Calculated properties

Crystal  Case  Functional  Remark  Result
adsorbate-free GaP(001)-2×4 with mixed dimers  reaction H2S(g) → SH* + H* (dissociative adsorption; SH goes to the Ga atom and H to the P atom) at the two atoms of one dimer (bare Ga and bare P), A_cell = 2.36 nm²  r2SCAN+rVV10  -  change in the cell's outward dipole (at the transition state, from the surface before the step) 0.02 e Å; change in the cell's outward dipole (with the products adsorbed, from the surface before the step) -0.26 e Å
Si(100)-(2×1), with one H on each dimer atom  reaction Si-H* + Al(acac)3 → Si-Al(acac)2* + Hacac (ligand exchange on a hydrogen-ended surface), 1.18 nm² cell  r2SCAN+rVV10  -  change in the cell's outward dipole (after the step, with any gaseous product gone, from the surface before the step) 0.84 e Å
a-Si3N4 (NH2 areal density = 4.3 nm⁻², NH areal density = 4.3 nm⁻²)  etch step (*N)SiF3 + HF(g) + HF(g) → *NH + HF(g) + SiF4(g) (HF breaking the last Si-N back bond, with a second HF as the proton's relay; once the site has reacted with 2 HF), initial d(Si-F) = 1.57, 1.58, 1.59 Å and d(Si-N) = 1.68 Å at the reacting Si, 1.68 Å bond broken, cell area 1.16 nm²  r2SCAN+rVV10  one patch of a glass that a learned potential made; one site of one small amorphous model; the reference surface relaxed to a lower form; the saddle covers only a later part of the step; the surface is metastable, as it has a lower form  change in the cell's outward dipole (at the transition state, from the surface before the step) -0.32 e Å; Hirshfeld charge of the reacting N atom (at the transition state) -0.33 e; Hirshfeld charge of the reacting Si atom (at the transition state) 0.60 e
α-cristobalite SiO2(101) slab terminated by 4.9 single Si–OH groups per nm² of surface  etch step (*O)SiF3 + HCl(g) + NH3(g) → *OH + NH3(g) + SiClF3(g) (HCl breaking the last Si-O back bond, with NH3 as the proton's relay; once the site has reacted with 2 HF), A_cell = 1.63 nm²  r2SCAN+rVV10  -  change in the cell's outward dipole (after the step, with any gaseous product gone, from the surface before the step) 0.21 e Å
hydrogen-terminated germanium (110) with one Ge-H bond per top-layer atom  etch step (*Ge)(*GeH)2GeCl + HF(g) → (*Ge)(*GeH)GeClF + *GeH2 (HF breaking the Ge-Ge chain bond), A_cell = 1.36 nm²  r2SCAN+rVV10  -  change in the cell's outward dipole (at the transition state, from the surface before the step) -0.19 e Å; Hirshfeld charge of the reacting F atom (at the transition state) -0.23 e; Hirshfeld charge of the reacting H atom (at the transition state) 0.00 e; change in the cell's outward dipole (with the products adsorbed, from the surface before the step) -0.13 e Å
bare Si0.5Ge0.5(100) in the p(2×2) buckled-dimer reconstruction  etch step (*Ge)2(*SiCl)GeCl → (*Ge)2GeCl2 + *Si (Cl moving from its neighbour; once the site has reacted with 1 Cl2), A_cell = 1.22 nm²  r2SCAN+rVV10  one random arrangement of the alloy  change in the cell's outward dipole (at the transition state, from the surface before the step) -0.05 e Å; Hirshfeld charge of the reacting Si atom (at the transition state) 0.09 e; Hirshfeld charge of the reacting Ge atom (at the transition state) 0.14 e; Hirshfeld charge of the reacting Cl atom (at the transition state) -0.13 e
hydroxylated m-HfO2(-111) surface with 2.3 nm⁻² terminal and 2.3 nm⁻² bridging OH  reaction O-H* + SiH4 → O-SiH3* + H2 (first ligand exchange), A_cell = 1.31 nm²  r2SCAN+rVV10  -  change in the cell's outward dipole (after the step, with any gaseous product gone, from the surface before the step) -0.08 e Å